Compound  Symmetry  Theory  Result
As1 Nb3 Si5  C2  HISS  volume 14.5 Å³/atom
Ag1 Bi1 Rb2  Cmcm  hybrid DFT (HSE06)  lattice constant a 11.23 Å; lattice constant b 8.615 Å; lattice constant c 6.714 Å; density 4.987 g/cm³; mean distance to the nearest neighbour 3.301 Å
Ga8Sb3As5  I-4m2  DFT (PBEsol)  highest zone-centre vibration of the computed cell 245.1 cm⁻¹; energy of mixing from GaAs and GaSb in the F-43m structure 31.35 meV/atom
B1 Zr2  R3m  rev-vdW-DF2  computed band gap 0.00 eV